When SiSeBr₂ in C2/m, no. 12 is calculated with rVV10, the calculated density is 4.101 g/cc, the nearest-neighbor distance averaged over all atoms is 2.377 Å, the a-axis length is 14.89 Å, the b-axis lattice constant is 3.350 Å, the lattice parameter c is 9.645 Å and the conventional unit cell angle β is 116.1 °.

When ordered Sc₁.₅In₀.₅BN₃ in C2, no. 5 is calculated with r²SCAN, the calculated density is 3.901 g/cc, the nearest-neighbor distance averaged over all atoms is 1.737 Å, the a-axis length is 5.461 Å, the b-axis lattice constant is 11.38 Å, the lattice parameter c is 5.009 Å and the conventional unit cell angle β is 103.6 °.

We ran GGA-PBEsol on LiAsO₃ in R3̄c, no. 167 and found that its calculated density is 3.919 g/cc, its nearest-neighbor distance averaged over all atoms is 1.755 Å, its a-axis length is 5.115 Å and its lattice parameter c is 14.57 Å. In experiments on LiAsO3 (C2/c), the density is 3.66 g/cm³ (single crystal, pycnometry).

When V₆AlSiC₄ in P6̄m2, no. 187 is calculated with GGA-PBE, the calculated density is 5.253 g/cc, the nearest-neighbor distance averaged over all atoms is 2.128 Å, the a-axis length is 2.920 Å, the lattice parameter c is 17.50 Å and the mean distance between the V site and its first-shell neighbors is 2.047 Å.

When ordered Cs₀.₅Na₀.₅F in R3̄m, no. 166 is calculated with GGA-PBE, the calculated density is 4.002 g/cc, the nearest-neighbor distance averaged over all atoms is 2.631 Å, the a-axis length is 3.806 Å, the lattice parameter c is 19.24 Å and the ⟨d⟩ from the Na site to its 6 NNs is 2.526 Å.

We ran GGA-PBE on InSc₃Al₂N₆ in P3m1, no. 156 and found that its calculated density is 3.980 g/cc, its nearest-neighbor distance averaged over all atoms is 2.008 Å, its a-axis length is 3.427 Å, its lattice parameter c is 15.90 Å and its ⟨d⟩ from the Sc site to its 4 NNs is 2.085 Å.

We ran GGA-PBEsol on ordered Ba₀.₅Sr₀.₅HfO₃ in P4/mmm, no. 123 and found that its calculated density is 8.044 g/cc, its nearest-neighbor distance averaged over all atoms is 2.223 Å, its a-axis length is 4.121 Å, its lattice parameter c is 8.241 Å and its ⟨d⟩ from the Sr site to its 4 NNs is 2.881 Å.

We ran LDA on Fe₃CoPdNi in P4mm, no. 99 and found that its calculated density is 9.521 g/cc, its nearest-neighbor distance averaged over all atoms is 2.422 Å, its a-axis length is 2.933 Å, its lattice parameter c is 7.936 Å and its ⟨d⟩ from the Pd site to its 14 NNs is 2.700 Å.

We ran r²SCAN on TiSi₂O₆ in C2/c, no. 15 and found that its calculated density is 3.164 g/cc, its nearest-neighbor distance averaged over all atoms is 1.645 Å, its a-axis length is 9.616 Å, its b-axis lattice constant is 8.735 Å, its lattice parameter c is 5.317 Å and its conventional unit cell angle β is 109.9 °.

When ordered Sn₀.₈₇₅Si₀.₁₂₅ in P4̄3m, no. 215 is calculated with GGA-PBE, the calculated density is 5.200 g/cc, the nearest-neighbor distance averaged over all atoms is 2.751 Å, the a-axis length is 6.498 Å and the ⟨d⟩ from the Sn site to its 4 NNs is 2.834 Å.

When PbGeSe₂ in P4mm, no. 99 is calculated with r²SCAN+rVV10, the calculated density is 6.936 g/cc, the nearest-neighbor distance averaged over all atoms is 2.762 Å, the a-axis length is 5.051 Å, the lattice parameter c is 4.108 Å and the ⟨d⟩ from the Pb site to its 4 NNs is 2.957 Å.

When IrPtCu in P3m1 is calculated with GGA-PBEsol, the calculated density is 18.29 g/cc, the nearest-neighbor distance averaged over all atoms is 2.614 Å, the a-axis length is 2.698 Å, the lattice parameter c is 6.494 Å and the ⟨d⟩ from the Ir site to its 12 NNs is 2.692 Å.

When K₂ZnZrO₄ in F4̄3m, no. 216 is calculated with GGA-PBE, the calculated density is 2.778 g/cc, the nearest-neighbor distance averaged over all atoms is 2.375 Å, the a-axis length is 8.940 Å and the ⟨d⟩ from the Zn site to its 4 NNs is 1.929 Å.

When Sc₂Zn₂CP₂ in P6̄m2, no. 187 is calculated with GGA-PBE, the calculated density is 4.091 g/cc, the nearest-neighbor distance averaged over all atoms is 2.258 Å, the a-axis length is 3.803 Å, the lattice parameter c is 9.550 Å and the mean distance between the Zn site and its first-shell neighbors is 1.976 Å.

When MnGa4 in Im-3m (+2.4% biaxial strain in the (001) plane) is calculated with GGA-PBE, the calculated density is 6.069 g/cc, the nearest-neighbor distance averaged over all atoms is 2.458 Å, the minimum first-shell coordination distance d_min of Ga is 2.458 Å, the longest Ga–X distance (X = first-shell neighbor) is 2.458 Å and the out-of-plane strain normal to (001) is -1.389 %.

We ran GGA-PBEsol on TiAl₃N₄ in Pm, no. 6 and found that its calculated density is 3.517 g/cc, its nearest-neighbor distance averaged over all atoms is 1.902 Å, its a-axis length is 5.013 Å, its b-axis lattice constant is 3.152 Å, its lattice parameter c is 5.525 Å and its conventional unit cell angle β is 90.53 °.

When PtCo₂Si₆ in Immm, no. 71 is calculated with GGA-PBEsol, the calculated density is 6.562 g/cc, the nearest-neighbor distance averaged over all atoms is 2.324 Å, the a-axis length is 3.813 Å, the b-axis lattice constant is 5.593 Å, the lattice parameter c is 11.43 Å and the ⟨d⟩ from the Pt site to its 8 NNs is 2.472 Å.

When AgCuSn in I4/mmm, no. 139 is calculated with GGA-PBEsol, the calculated density is 9.194 g/cc, the nearest-neighbor distance averaged over all atoms is 2.613 Å, the a-axis length is 3.977 Å, the lattice parameter c is 13.25 Å and the ⟨d⟩ from the Cu site to its 9 NNs is 2.744 Å.

We ran GGA-PBEsol on HgBeS₂ in P6₃mc, no. 186 and found that its calculated density is 5.912 g/cc, its nearest-neighbor distance averaged over all atoms is 2.195 Å, its a-axis length is 3.717 Å, its lattice parameter c is 12.85 Å and its ⟨d⟩ from the Be site to its 4 NNs is 2.186 Å.

We ran r²SCAN on InAl2BP4 in P3m1 and found that its calculated density is 3.223 g/cc, its nearest-neighbor distance averaged over all atoms is 2.254 Å, its a-axis length is 3.774 Å, its lattice parameter c is 12.68 Å and its mean distance between the P site and its first-shell neighbors is 2.322 Å.

We ran GGA-PBE on CdCuO₂ in R3m, no. 160 and found that its calculated density is 6.068 g/cc, its nearest-neighbor distance averaged over all atoms is 2.039 Å, its a-axis length is 3.407 Å, its lattice parameter c is 16.98 Å and its ⟨d⟩ from the Cu site to its 4 NNs is 2.016 Å.

When Ta₂NbSbO₁₀ in Pmm2, no. 25 is calculated with GGA-PBEsol, the calculated density is 7.047 g/cc, the nearest-neighbor distance averaged over all atoms is 1.928 Å, the a-axis length is 3.799 Å, the b-axis lattice constant is 7.379 Å, the lattice parameter c is 6.191 Å and the ⟨d⟩ from the Sb site to its 5 NNs is 1.949 Å.

We ran GGA-PBE on PdAgNiIn in P3m1, no. 156 and found that its calculated density is 9.665 g/cc, its nearest-neighbor distance averaged over all atoms is 2.684 Å, its a-axis length is 3.014 Å, its lattice parameter c is 8.467 Å and its ⟨d⟩ from the Ni site to its 12 NNs is 2.840 Å.

We ran GGA-PBEsol on cubic SrTiO3 in Pm-3m and found that its calculated density is 5.141 g/cc, its nearest-neighbor distance averaged over all atoms is 2.111 Å, its a-axis length is 3.899 Å and its ⟨d⟩ from the Ti site to its 6 NNs is 1.949 Å. In experiments on it, the density is 5.117 g/cm³ (single crystal) and a = 3.905 Å (perovskite, 298 K).